rev-vdW-DF2 predicts that AsF5 in P63/mmc (species: F2) has a mean energy to give off all its F2 of 4.98 eV per molecule and a mass that it can give off as F2 of 55.9 %.